DFT results

trigonal In₃Cu₂Co₂Sb₃ (112̄0) surface (P3m1, No. 156), 4.1-Å-thick slab | BEEF-vdW | electron work function: 4.42 eV
YCo₂BGe, (100) thin film, ca. 7 Å thick, in the ordered crystal's own setting | BLYP | electron work function: 3.11 eV
tetragonal Au₃Cu₂Ge (110) surface (P4/mmm, No. 123), 8.8-Å-thick slab | r²SCAN | electron work function: 4.93 eV
tetragonal HfTi₂C₂N (110) surface (I4mm, No. 107), 4.4-Å-thick slab | PBEsol | electron work function: 3.20 eV
orthorhombic CaNiAl (010) surface (Pbcm, No. 57), 11.2-Å-thick slab | vdW-DF2 | electron work function: 3.50 eV
Ru2CoAl3 (P4/nmm), (100) surface, 6.2 Å film | r²SCAN (remark: doubtful) | electron work function: 4.82 eV
trigonal Ta₂Nb (101̄0) surface (P3̄m1, No. 164), 12.0-Å-thick slab | SCAN | electron work function: 3.90 eV
MgSc2B6, (10-10) film, about 14 Å thick ({11-20} on the underlying hexagonal axes), with Zr for the outermost Sc | PBEsol | electron work function: 3.91 eV
tetragonal InSn₂Se₄ (110) surface (I4̄2d, No. 122), 7.0-Å-thick slab | PBEsol | electron work function: 5.04 eV
orthorhombic Zr₂CoSi (010) surface (Pmc2₁, No. 26), 15.9-Å-thick slab | optB88-vdW | electron work function: 3.64 eV
tetragonal Ir₄CoAl₅ (110) surface (P4/mmm, No. 123), 8.4-Å-thick slab | HSE06 (remark: doubtful) | electron work function: 5.05 eV
monoclinic Zr₂Te (100) surface (C2/m, No. 12), 7.6-Å-thick slab | HSE06 | electron work function: 4.01 eV